{"formula": "AgBI4", "sg": "P-42c", "xc": "r2SCAN+rVV10", "formation energy [eV/atom]": -0.12}
{"formula": "CuTi2H2", "sg": "I4/mmm", "xc": "r2SCAN", "formation energy [eV/atom]": -0.33}
{"formula": "HgLa3NaO6", "sg": "R-3c", "xc": "r2SCANh", "volume [Å³/atom]": 15.2}
{"formula": "Ni7Co2Ta", "sg": "P4/nmm", "xc": "r2SCAN", "density [g/cm³]": 10.53, "energy above competing phases [meV/atom]": 35, "cohesive energy [eV/atom]": 5.11, "states at Fermi level [per eV per atom]": 0.74}
{"formula": "MnTl3O4", "sg": "P6_3", "xc": "r2SCAN+U", "volume [Å³/atom]": 21.0}
{"formula": "MnRbN", "sg": "P4/nmm", "xc": "r2SCAN+rVV10", "volume [Å³/atom]": 22.9}
{"formula": "AgBiS2", "sg": "R-3m", "xc": "r2SCAN", "calculated least direct gap [eV]": 1.53}
{"formula": "Rb2LiCuCl6", "sg": "Fm-3m", "xc": "r2SCAN", "net magnetic moment [μB/atom]": 0.00}
{"formula": "Mn2WB", "sg": "I4/mcm", "xc": "r2SCAN", "density [g/cm³]": 9.90, "cohesive energy [eV/atom]": 5.25, "states at Fermi level [per eV per atom]": 0.352}
{"formula": "In2Te3", "sg": "Imm2", "xc": "r2SCAN+rVV10", "net magnetic moment [μB/atom]": 0.00}
{"formula": "MoCsCl3", "sg": "C2/c", "xc": "r2SCAN+U+rVV10", "volume [Å³/atom]": 29.7}
{"formula": "NaBO2", "sg": "Cmc2_1", "xc": "r2SCAN+rVV10", "net magnetic moment [μB/atom]": 0.00}
{"formula": "PbScNa", "sg": "Pnma", "xc": "r2SCAN", "density [g/cm³]": 5.39, "energy above competing phases [meV/atom]": 95, "cohesive energy [eV/atom]": 2.98}
{"formula": "HfAuRbTe3", "sg": "P-1", "xc": "HSE06", "calculated band gap [eV]": 0.75}
{"formula": "In2MgTe4", "sg": "I-4", "xc": "rev-vdW-DF2", "formation energy [eV/atom]": -0.45}
{"formula": "cubic Zr2C", "xc": "rev-vdW-DF2", "density [g/cm³]": 6.27, "energy above competing phases [meV/atom]": 1, "states at Fermi level [per eV per atom]": 0.28}
{"formula": "β-ZrLi2Cl6", "sg": "C2/m", "xc": "r2SCAN", "volume [Å³/atom]": 23.8}
{"formula": "GaFeMnSe4", "sg": "I-4", "case": "transition: Curie", "xc": "r2SCAN linear response, Monte Carlo", "Curie temperature by linear response [K]": 447}
{"formula": "tetragonal Fe2B", "sg": "I4/mcm", "xc": "r2SCAN", "density [g/cm³]": 7.41, "cohesive energy [eV/atom]": 5.42, "states at Fermi level [per eV per atom]": 0.501, "experiment": "density = 7.336 g/cm³ (X-ray)"}
{"formula": "AuSrP", "sg": "P6_3/mmc", "xc": "HSE06", "volume [Å³/atom]": 23.1}
{"formula": "Ac2Te2Se", "sg": "R-3m", "xc": "r2SCAN+rVV10", "density [g/cm³]": 6.43, "energy above competing phases [meV/atom]": 238, "cohesive energy [eV/atom]": 4.92}
{"formula": "Mn2BaO8", "sg": "Fddd", "xc": "r2SCAN+U", "volume [Å³/atom]": 14.7}
{"formula": "BiAgSe2", "sg": "P-3m1", "case": "temperature: 300, doping: 20", "xc": "a constant relaxation time in r2SCAN with spin-orbit coupling", "Seebeck coefficient with 10²⁰ electrons per cm³ at 300 K from the bands alone [μV/K]": -72, "Seebeck coefficient with 10²⁰ holes per cm³ at 300 K from the bands alone [μV/K]": 212}
{"formula": "CdMnI4", "sg": "I-4", "xc": "r2SCAN+rVV10", "formation energy [eV/atom]": -0.72}
{"formula": "α-AlLiO2", "sg": "R-3m", "xc": "r2SCAN", "formation energy [eV/atom]": -2.98, "experiment": "AlLiO2 (phase not stated): formation enthalpy = -1188.7 kJ/mol, or -3.0799 eV/atom (298 K)"}
{"formula": "MnLi2PO3N", "sg": "Pmn2_1", "xc": "r2SCAN+rVV10", "density [g/cm³]": 3.27, "energy above competing phases [meV/atom]": 131, "cohesive energy [eV/atom]": 4.91}
{"formula": "KMnI3", "sg": "Pnma", "xc": "r2SCAN+U+rVV10", "volume [Å³/atom]": 35.5}
{"formula": "GdBiAl2O6", "sg": "R3", "xc": "r2SCAN", "bulk modulus [GPa]": 173}
{"formula": "W3Dy2O12", "sg": "C2/c", "xc": "r2SCAN", "formation energy [eV/atom]": -2.88, "experiment": "formation enthalpy = -4636 kJ/mol (298 K)"}
{"formula": "CoTa8Te", "sg": "Cmcm", "xc": "r2SCAN+rVV10", "largest atomic moment [μB]": 1.22, "magnetisation [T]": 0.00, "size of the spin polarisation at Fermi level [%]": 0.0, "lead of parallel spins over the best other order [meV per magnetic atom]": -32}
{"formula": "MnCoS2", "sg": "R3m", "xc": "r2SCAN+rVV10", "volume [Å³/atom]": 19.2}
{"formula": "CdSr2Li", "sg": "Fm-3m", "xc": "r2SCAN", "volume [Å³/atom]": 34.7}